Simulation summary

r2SCAN+D3(BJ)-ATM run on InTaO4 [Cmmm], shear strain of +1.5% between the [010] and [100] directions finished: strain energy E_s = 0.250 meV atom⁻¹, shear stress = 0.435 GPa
r²SCAN run on Al4N3P [Cm], shear strain of +1.5% between the [010] and [100] directions finished: strain energy E_s = 0.810 meV atom⁻¹, shear stress = 1.374 GPa
PET-OMat-S (machine-learned potential) run on V4Ni [C2/m], biaxially strained by +3% in the (001) plane finished: strain energy E_s = 16.75 meV atom⁻¹, average in-plane stress (σ_xx + σ_yy)/2 (tensile > 0) = 7.160 GPa
r²SCAN run on chalcopyrite CuBS2, -1% [110] uniaxial strain finished: strain energy E_s = 0.845 meV atom⁻¹, σ (uniaxial, tension positive) = -1.935 GPa
PET-OMat-S (machine-learned potential) run on ordered Ge0.625Si0.375 [Cm], biaxially strained by +2% in the (010) plane finished: strain energy E_s = 8.695 meV atom⁻¹, average in-plane stress (σ_xx + σ_yy)/2 (tensile > 0) = 3.019 GPa
r²SCAN run on anatase-type ZrO2 [I4_1/amd], biaxially strained by +1.2% in the (110) plane finished: strain energy E_s = 2.140 meV atom⁻¹, average in-plane stress (σ_xx + σ_yy)/2 (tensile > 0) = 2.111 GPa
GAM run on ordered Ta0.5Nb0.5As2 [Cm], -3% [001] uniaxial strain finished: strain energy E_s = 12.16 meV atom⁻¹, σ (uniaxial, tension positive) = -6.983 GPa
PBEsol run on Ca2HgF6 [Immm], biaxially strained by -1.2% in the (001) plane finished: strain energy E_s = 1.623 meV atom⁻¹, average in-plane stress (σ_xx + σ_yy)/2 (tensile > 0) = -1.618 GPa
PBEsol run on Si2CSn [Fmm2], +3.6% (001) biaxial strain, out-of-plane dimension fixed finished: strain energy E_s = 32.61 meV atom⁻¹, average in-plane stress (σ_xx + σ_yy)/2 (tensile > 0) = 7.401 GPa
LDA run on ZrS3 [P2_1/m], +1% [100] uniaxial strain finished: strain energy E_s = 0.673 meV atom⁻¹, σ (uniaxial, tension positive) = 1.086 GPa
HSE06 run on Cu3Au-type Mn3Ge, biaxially strained by -1% in the (001) plane (remark: doubtful) finished: strain energy E_s = 1.165 meV atom⁻¹, average in-plane stress (σ_xx + σ_yy)/2 (tensile > 0) = -1.224 GPa
PET-OMAD-S (machine-learned potential) run on MgHfN2 [R-3m], -1.5% axial strain along [0001] at fixed cross-section finished: strain energy E_s = 2.893 meV atom⁻¹, σ (uniaxial, tension positive) = -5.572 GPa